As3Ba2Cd2 [C2/m], V_As^× defect (8-fold site), 42-atom cell, μ_i = μ_i(pure element) by PET-OMat-S (machine-learned potential) => formation enthalpy 1.19 eV
AgAuCaY [F-43m], V_Ca^× defect, 32-atom cell, μ_i = μ_i(pure element) by SCAN+rVV10 (remark: doubtful: it includes the strain energy of another functional's geometry) => formation enthalpy 2.53 eV
La3O12SrTi4 [Pmm2], Cl_O defect (site 2 of 6), 1/24 substitution by HSE06 => average DOS within approximately ±0.4 eV of the Fermi level 0.296 states/eV per atom
BiS3Sb3Te3 [Pm], isolated sheet, 1-layer by HISS+SOC (remark: doubtful) => CBM depth below vacuum 4.45 eV
InIr2Mg [P4/mmm], Mg_Ir^× defect, 32-site supercell by r2SCAN+SOC => average DOS within approximately ±0.4 eV of the Fermi level 0.297 states/eV per atom
VPt4 [I4/m] by HSE06 (remark: doubtful: it includes the strain energy of another functional's geometry) => formation energy from the elements -0.42 eV atom⁻¹
Fe3Al2Si3 [P-1], Tl substituting for Al (15-fold site), 1 in 8 by HSE06 (remark: doubtful: it includes the strain energy of another functional's geometry) => energy of substitution 3.07 eV
Ni2PdTi2(100) [P4/mbm], 6.7 Å thick by PBEsol => calculated VBM–CBM gap 0.00 eV
Mn3O8Te [C2/m], N_O defect (site 1 of 3), x_N = 12.5% by rVV10 (remark: not the ground state; doubtful: this method may have relaxed the cell to another structure than the given one) => average DOS within approximately ±0.4 eV of the Fermi level 0.398 states/eV per atom, spin polarization around the Fermi energy -14.59 %, M_tot per cell 7.915 Bohr magnetons, largest on-site spin moment 2.563 Bohr magnetons
Y4AsPSe2 [P2/m], neutral Y vacancy (next to 1 As, 2 P and 3 Se), 32-atom cell, from the pure elements by LDA (remark: doubtful: it includes the strain energy of another functional's geometry) => formation enthalpy 3.38 eV
SrHfCu4Al2 [P-6m2], neutral Sr interstitial, 32-atom cell, from the pure elements by r2SCAN+D3(BJ)-ATM => formation enthalpy 2.17 eV
Ca3PtAl3Sn2 [P-62m], (10-10) surface, 18.8 Å film by r2SCAN => average DOS within approximately ±0.2 eV of the Fermi level 0.441 states/eV per atom